Calculated properties

When a neutral Ta-on-Sc antisite in wolframite-type ScTaO4 [P2/c] (24-atom cell, from the pure elements) is calculated with r2SCAN, the E_f is 4.89 eV. When the neutral point defect P_{As} (site 2 of 2) in In6P3As2Sb [P1] (vs. pure elements, 24 atoms/cell) is calculated with revTPSS (remark: doubtful: it includes the strain energy of another functional's geometry), the E_f is 0.05 eV. We ran LDA on the neutral point defect F_{i} in ordered Ge0.25Si0.75 [R3m] (Ge-rich case, periodic cell with 28 atoms) (remark: doubtful: it includes the strain energy of another functional's geometry) and found that its E_f is -2.21 eV. We ran r2SCAN on a neutral Ti vacancy (site 2 of 2) in Hf2Ti2NbN5 [R3m] (40-atom cell, from the pure elements) and found that its E_f is 2.49 eV. We ran r2SCAN on the neutral point defect v_{Sb} (next to 2 Ga and 2 In) in ordered In0.5Ga0.5Sb [P1] (vs. pure elements, 36 atoms/cell) (remark: doubtful) and found that its E_f is 2.68 eV. When a neutral O interstitial in BaSrTi2O6 [Cm] (30-atom cell, from the pure elements) is calculated with r2SCAN (remark: doubtful: it includes the strain energy of another functional's geometry), the E_f is 1.93 eV. We ran PBEsol on the neutral point defect v_{O} (next to 1 Mo) in ordered W0.5Mo0.5O3 [P4mm] (vs. pure elements, 32 atoms/cell) and found that its E_f is 2.89 eV. When the neutral point defect v_{Al} (site 2 of 2) in ordered In0.5Al0.5As [Ima2] (vs. pure elements, 32 atoms/cell) is calculated with PBE, the E_f is 3.53 eV.